Formula & Symmetry & Method & Electron band mass [mₑ] \\
\hline
FrPH$_2$ & Pmmn & r2SCAN+rVV10 & 0.38 \\
CdHfBr$_6$ & P-31c & r2SCAN+rVV10 & 2.40 \\